Simulation summary

formula	space group	system	theory	Os site moment, m(Os) [μ_B]	relaxation volume [Å3]	closest Os-Al contact [angstrom]	closest Os-Ti contact [angstrom]
AlTi₂N	P6₃/mmc	Osᵢ	r2SCAN	0	12.2	2.30	2.58